DFT results

We ran r²SCAN on L10 PdPt in #123 and found that its n(Pd 4d) per atom summed over filled states is 9.2, its occupied Pd 4d band centre relative to E<sub>F</sub> is -2.81 eV, its n(Pt 5d) per atom summed over filled states is 8.9 and its occupied Pt 5d band centre relative to E<sub>F</sub> is -3.14 eV.